Simulation summary

Formula, Case, Theory, Remark, Result
Mg substituting for one Ni atom at a depth of 4.3 Å in Al-terminated NiAl(100), -, RPBE on rescaled rev-vdW-DF2 geometries, the same calculation in rev-vdW-DF2 missed its lab check on pure metals; the clean slab may be magnetic, Mg-on-Ni substitutional formation energy E_form with chemical potentials from the elemental solids (Ni ferromagnetic) 2.06 eV
S_Si in the outermost plane of the mixed Si/Ti-terminated C54-TiSi₂(131) surface, lattice parameters a < b < c, r2SCAN+rVV10 on rescaled rev-vdW-DF2 geometries, the same calculation in rev-vdW-DF2 missed its lab check on pure metals, "E_f(S_Si) referenced to H₂S(g) − H₂(g) and solid Si -1.55 eV; solute segregation energy (zero at the corresponding site 4.6 Å deep, negative where this site is more stable) -1.30 eV"